Calculated properties

* amorphous Ga-Zn mixed oxide with a molar Ga-to-Zn ratio of 2:1, Ga atom (bonded to 4 O at 1.79 to 1.92 Å) (the higher in coupling of 2 such), non-defective cell, melt-quench realization 7: r2SCAN with semicore states (remark: such values missed their lab check; a learned potential made the glass; the sign means little, as η is near 1) ⁷¹Ga quadrupolar coupling constant C_Q -22.5 MHz
* amorphous In-Ga mixed oxide with a molar In-to-Ga ratio of 1:2, Ga atom (with a share of the trapped electrons; neighbours O at 1.92, 1.94 and 1.95 Å; nearest metal Ga at 2.68 Å; 1.64 Å from the defect) at an O vacancy (charge 0; the missing O was bonded to 3 Ga; nearest metals Ga at 1.5 Å, Ga at 1.6 Å, Ga at 2.6 Å, In at 3.1 Å and Ga at 3.4 Å): HSE06 on r2SCAN geometries (remark: such values missed their lab check; a learned potential made the glass) ⁷¹Ga quadrupolar coupling constant C_Q -23.7 MHz, η_Q 0.74
* amorphous In-Ga mixed oxide with a molar In-to-Ga ratio of 1:1, Ga atom (bonded to 4 O at 1.80 to 1.90 Å), non-defective cell, melt-quench realization 6: LAK on r2SCAN geometries (remark: such values missed their lab check; a learned potential made the glass) ⁷¹Ga quadrupolar coupling constant C_Q -23.6 MHz
* Ga2O3 (amorphous), Ga atom (bonded to 4 O; 3.72 Å from the defect) at interstitial H (charge -1; as a hydroxyl; nearest metals Ga at 2.4 Å, Ga at 2.4 Å, Ga at 2.9 Å, Ga at 3.3 Å and Ga at 3.4 Å): LAK on r2SCAN geometries (remark: such values missed their lab check; a learned potential made the glass; metals trap two of the electrons; includes a lasting rearrangement of the glass) ⁷¹Ga quadrupolar coupling constant C_Q 26.6 MHz
* amorphous Ga-Zn mixed oxide with a molar Ga-to-Zn ratio of 5:1, Ga atom (bonded to 4 O at 1.82 to 1.94 Å), non-defective cell, melt-quench realization 6: LAK on r2SCAN geometries (remark: such values missed their lab check; a learned potential made the glass) ⁷¹Ga quadrupolar coupling constant C_Q -23.8 MHz
* non-crystalline In–Ga–Zn oxide with [In]:[Ga]:[Zn] = 1:4:1, Ga atom (bonded to 4 O; to 5 O without the defect; 2.19 Å from the defect) at an O vacancy (charge 0; the missing O was bonded to 2 Ga and 1 Zn; nearest metals Ga at 1.6 Å, Zn at 1.7 Å, Ga at 2.2 Å, Ga at 2.6 Å and In at 3.3 Å): r2SCAN (remark: such values missed their lab check; a learned potential made the glass) ⁷¹Ga quadrupolar coupling constant C_Q 21.3 MHz, η_Q 0.44
* amorphous In-Ga mixed oxide with a molar In-to-Ga ratio of 1:5, Ga atom (bonded to 4 O; 2.33 Å from the defect) at interstitial H (charge -1; as a hydroxyl; nearest metals Ga at 2.2 Å, Ga at 2.3 Å, Ga at 2.3 Å, Ga at 2.6 Å and Ga at 2.7 Å): LAK on r2SCAN geometries (remark: such values missed their lab check; a learned potential made the glass; metals trap two of the electrons, and in HSE06 such forms are almost never as stable as charge +1; includes a lasting rearrangement of the glass) ⁷¹Ga quadrupolar coupling constant C_Q -18.6 MHz
* non-crystalline In–Ga–Zn oxide with [In]:[Ga]:[Zn] = 1:3:2, Ga atom (with a share of the trapped electrons; neighbours O at 1.81, 1.93 and 1.99 Å; nearest metal Ga at 2.66 Å; 1.48 Å from the defect) at an O vacancy (charge 0; the missing O was bonded to 2 Ga and 1 Zn; nearest metals Ga at 1.5 Å, Ga at 1.5 Å, Zn at 2.0 Å, Ga at 2.9 Å and Zn at 3.5 Å): HSE06 on r2SCAN geometries (remark: such values missed their lab check; a learned potential made the glass) ⁷¹Ga quadrupolar coupling constant C_Q -25.1 MHz, η_Q 0.65
* amorphous In-Ga-Zn oxide (In:Ga:Zn = 2:3:1), Ga atom (bonded to 5 O; 3.89 Å from the defect) at an O vacancy with one H 3.0 Å away (charge -1; as H on metal; the missing O was bonded to 2 Ga and 1 Zn; the metals nearest to the vacant site are Zn at 1.8 Å, In at 2.0 Å, In at 2.5 Å, Ga at 3.3 Å and Ga at 3.5 Å): HSE06 on r2SCAN geometries (remark: such values missed their lab check; a learned potential made the glass; metals trap two of the electrons, and in HSE06 such forms are almost never as stable as charge +1; includes a lasting rearrangement of the glass) ⁷¹Ga quadrupolar coupling constant C_Q -12.2 MHz
* amorphous Ga-Zn oxide (Ga:Zn = 1:1), Ga atom (neighbours O at 1.80, 1.83 and 1.89 Å; H at 1.65 Å; nearest metal Zn at 3.11 Å; 1.65 Å from the defect) at an O vacancy holding one H (charge -1; as H on metal; the missing O was bonded to 2 Ga and 2 Zn; nearest metals Ga at 1.7 Å, Zn at 2.1 Å, Ga at 2.3 Å, Zn at 2.4 Å and Zn at 2.8 Å): r2SCAN (remark: such values missed their lab check; a learned potential made the glass; it may ionize in a larger cell; metals trap two of the electrons) ⁷¹Ga quadrupolar coupling constant C_Q 18.0 MHz, η_Q 0.66
* amorphous In-Ga-Zn oxide (In:Ga:Zn = 1:2:1), Ga atom (bonded to 4 O; 2.88 Å from the defect) at an O vacancy holding one H (charge +1; as H on metal; the missing O was bonded to 2 Ga and 1 Zn; nearest metals Ga at 1.7 Å, Zn at 2.2 Å, Ga at 2.9 Å, Ga at 3.0 Å and Zn at 3.3 Å): LAK on r2SCAN geometries (remark: such values missed their lab check; a learned potential made the glass; includes a lasting rearrangement of the glass) ⁷¹Ga quadrupolar coupling constant C_Q -15.7 MHz
* amorphous In-Ga-Zn oxide (In:Ga:Zn = 3:2:1), Ga atom (bonded to 5 O at 1.81 to 2.09 Å), defect-free, quenched sample 4: LAK on r2SCAN geometries (remark: such values missed their lab check; a learned potential made the glass) ⁷¹Ga quadrupolar coupling constant C_Q -26.1 MHz